DFT results

amorphous In-Zn oxide (In:Zn = 1:1), O atom (neighbours Zn at 1.95 Å (which has 4 O), In at 2.07 Å (5 O), In at 2.14 Å (6 O), In at 2.25 Å (5 O); 2.55 Å from the defect) at an O vacancy (charge 0; the missing O was bonded to 3 In and 1 Zn; nearest metals Zn at 1.6 Å, In at 2.0 Å, In at 2.0 Å, In at 2.9 Å and In at 3.1 Å) by LAK on r2SCAN geometries (remark: such values missed their lab check; a learned potential made the glass; the sign means little, as η is near 1) -> ¹⁷O quadrupolar coupling constant C_Q 1.44 MHz, EFG asymmetry parameter η 0.99